Simulation summary

Co(CH3N(CH3)CH2CHN(CH3)CH3) adspecies on the Si-terminated (111) surface of CoSi2 was studied in rev-vdW-DF2, where its shortest Co–Si bond length between adsorbate and surface equals 2.29 angstrom, its shortest adsorbate-surface Co-Co bond length equals 2.60 angstrom, its shortest N–Si bond length between adsorbate and surface equals 2.24 angstrom, its d(Co–N) in the adsorbate equals 2.02 angstrom, its max. C-N bond length (adsorbate) equals 1.48 angstrom and its d(Co–C) in the adsorbate equals 1.93 angstrom.

CoF adsorbed on Co/Si-terminated CoSi(100) was studied in rev-vdW-DF2, where its shortest Co–Si bond length between adsorbate and surface equals 2.17 angstrom, its shortest adsorbate-surface Co-Co bond length equals 2.48 angstrom, its shortest F–Co bond length between adsorbate and surface equals 2.00 angstrom and its d(Co–F) in the adsorbate equals 1.89 angstrom.